Simulation summary

[PET-MAD corrected by r2SCAN, by classical dynamics] pyrochlore AgSbO3, element: Ag, temperature: 600, vacancies: 4 (remark: an upper limit): log10 of the Ag tracer diffusion coefficient (or its upper bound) at 600 K with 4% Ag vacancies, from MD with a DFT-corrected potential = -8.04 cm²/s, log₁₀ σ_Ag (ionic, 600 K, 4% of Ag sites vacant, MD with DFT-corrected potential, value or upper limit) = -3.26 S/cm